- NiAs-type manganese selenide (P6₃/mmc), under uniaxial strain of -0.5% in the [1-100] direction: DFT-PBE lowest zone-center optical phonon frequency (negative if imaginary) 80.75 cm^-1